First-principles data

| compound | symmetry | functional | result |
|---|---|---|---|
| Ra4SiI4 | C2/m | r2SCAN+rVV10 | mean Bader charge (Ra) 1.38 e; mean Bader charge (Si) -2.22 e; mean Bader charge (I) -0.82 e |
| disilver dimolybdate | C2/m | r2SCAN meta-GGA | mean Bader charge (Ag) 0.81 e; mean Bader charge (Mo) 2.70 e; mean Bader charge (O) -1.00 e |
| CoCaSi3 | Cmmm | r2SCAN meta-GGA | mean Bader charge (Ca) 1.36 e; mean Bader charge (Co) -0.95 e; mean Bader charge (Si) -0.14 e |
| In2Ga3Bi2 | C2/m | r2SCAN+rVV10 | mean Bader charge (In) 0.24 e; mean Bader charge (Ga) -0.06 e; mean Bader charge (Bi) -0.15 e |
| dilithium oxalate | P21/c | r2SCAN meta-GGA | mean Bader charge (Li) 0.91 e; mean Bader charge (C) 1.76 e; mean Bader charge (O) -1.34 e |
| V4WFe | P4/mmm | r2SCAN meta-GGA | mean Bader charge (V) 0.45 e; mean Bader charge (W) -0.90 e; mean Bader charge (Fe) -0.90 e |
| In6PtBa | P4/mmm | r2SCAN meta-GGA | mean Bader charge (Ba) 1.22 e; mean Bader charge (Pt) -1.30 e; mean Bader charge (In) 0.01 e |
| In5AuY | P4/mmm | r2SCAN meta-GGA | mean Bader charge (Y) 1.50 e; mean Bader charge (Au) -1.08 e; mean Bader charge (In) -0.08 e |